{"compound": "the reaction BH2OC(CH3)(CHC(CH3)(O))* → acac* + BH2* on Ru(10-15)", "system": "acac: acetylacetonate", "method": "rev-vdW-DF2", "remark": "this method missed its lab check", "activation energy from the adsorbed reactant [eV]": 0.72, "energy of the activated complex relative to the reactant in the gas phase [eV]": -2.41}
{"compound": "β-Si3N4", "space_group": "P63/m", "system": "Se_N center, N site, CN = 3 (Si), d_avg = 1.74 Å, M = 0 μB (q = +1), 1 μB (q = 0), metastable at q = 0", "method": "DD-r2SCAN", "remark": "one charge is never the lowest (negative U); from an extrapolated curve; such barriers missed their lab check, and real ones can be far lower", "classical activation energy for electron capture at charge +1, from the CC diagram [eV]": 0.03, "Marcus barrier height for electron trapping at the defect with charge +1 [eV]": 0.00, "Eb (Marcus), hole capture, q = 0 [eV]": 1.79}
{"compound": "wurtzite GaN", "system": "(V_N–In_Ga) defect complex, total magnetic moment 0 μB for q = +3 and 1 μB for q = +2", "method": "DD-r2SCAN", "mass-weighted atomic displacement between the relaxed +3 and +2 charge states [amu^½ Å]": 4.56, "largest atomic displacement between the +3 and +2 charge states [angstrom]": 0.35}
{"compound": "the reaction CH3CH(CH3)NH* → CH3CH(CH3)N* + H* on Si-terminated NiSi2(111)", "method": "harmonic transition-state theory on optB88-vdW//rev-vdW-DF2", "remark": "the same calculation in rev-vdW-DF2 missed its lab check on barriers", "log10(kf/s⁻¹) at 200 °C": -3.9, "log10(kf/s⁻¹) at 300 °C": -1.1, "log10(kf/s⁻¹) at 400 °C": 0.9, "common logarithm of the rate constant of the back reaction in s⁻¹ per site, at 300 °C and unit coverages": 6.7}